Simulation summary

2H-MoSe2, Co(Mo) | HSE06 hybrid DFT | Co–Se nearest-neighbour bond length for charge -2: 2.51 Å | distance of the Co atom from the lattice site, charge -2: 0.03 Å